Calculated properties

Formula	System	Functional	Remark	Thermochemical threshold at 0 K [eV]
gas-phase dissociative electron attachment e⁻ + Al(NEt2) → Al⁻ + NEt2	-	CCSD(T)//ωB97X-D3(BJ)	not checked against measurements	3.30
ionizing collision of an electron with a free CoHCl molecule producing CoCl + H⁺ + 2e	-	CCSD(T)//ωB97X-D3(BJ)	not checked against measurements; spin-contaminated	16.46
ionizing collision of an electron with a free ReBr<sub>3</sub> molecule producing ReBr<sub>2</sub> + Br⁺ + 2e	-	CCSD(T)//ωB97X-D3(BJ)	not checked against measurements	14.26
O<sub>2</sub>CH⁺ (isomerized) + Zn + 2e⁻ channel in electron-impact ionization of gas-phase Zn(O<sub>2</sub>CH)	-	CCSD(T)//ωB97X-D3(BJ)	not checked against measurements	9.79
the gas-phase dissociative ionization e⁻ + CHF=CH → CHF + CH⁺ + 2 e⁻	parent molecule: 2-fluorovinyl radical	r2SCAN-D4//ωB97X-D3(BJ)	not checked against measurements	17.72
gas-phase dissociative electron attachment e⁻ + Rh(acac)(CO) → Rh(CO)⁻ + acac	acac: acetylacetonato	r2SCAN-D4//ωB97X-D3(BJ)	not checked against measurements	2.28
gas-phase dissociative ionization e⁻ + AlMe2(O2CH) → AlMe(O2CH) + CH3⁺ + 2 e⁻	-	ωB97M-V//ωB97X-D3(BJ)	not checked against measurements	13.56
reaction SeOF<sub>3</sub>(g) + e⁻ → SeOF<sub>2</sub>⁺(g) + F⁻(g) + e⁻	-	r2SCAN-D4//ωB97X-D3(BJ)	not checked against measurements	9.63
gas-phase dissociative electron attachment e⁻ + SiCl3(NHtBu) → SiCl2(NHtBu)⁻ + Cl	-	r2SCAN-D4//ωB97X-D3(BJ)	not checked against measurements	2.61
reaction SiH(NSi<sub>2</sub>H<sub>6</sub>)(g) + e⁻ → Si(NSi<sub>2</sub>H<sub>6</sub>)⁺(g) + H⁻(g) + e⁻	-	CCSD(T)//ωB97X-D3(BJ)	not checked against measurements	8.80
gas-phase ion-pair formation e⁻ + AlCl2(StBu) → AlCl2⁻ + StBu⁺ (rearranged) + e⁻	-	ωB97M-V//ωB97X-D3(BJ)	not checked against measurements	7.78
gas-phase ion-pair formation e⁻ + BuPO3H2 → CH3CHCH2CH2P(O)(OH)2⁺ (rearranged) + H⁻ + e⁻	parent molecule: butylphosphonic acid	CCSD(T)//ωB97X-D3(BJ)	not checked against measurements	9.10
gas-phase dipolar dissociation e⁻ + ZrF<sub>4</sub>(OH<sub>2</sub>) → ZrF<sub>4</sub>⁻ + H<sub>2</sub>O⁺ + e⁻	-	ωB97M-V//ωB97X-D3(BJ)	not checked against measurements	12.63
gas-phase dissociative ionization e⁻ + VCp2 → VCp⁺ + Cp + 2 e⁻	-	B2GP-PLYP-D3(BJ)//ωB97X-D3(BJ)	not checked against measurements	10.76
appearance of Ni⁺ from gas-phase NiH under electron impact (co-products: H + 2 e⁻)	-	ωB97M-V//ωB97X-D3(BJ)	not checked against measurements; the double hybrid and the other functionals disagree	10.47
the gas-phase ion-pair formation e⁻ + InF2I → InF2⁺ + I⁻ + e⁻	-	B2GP-PLYP-D3(BJ)//ωB97X-D3(BJ)	not checked against measurements	8.76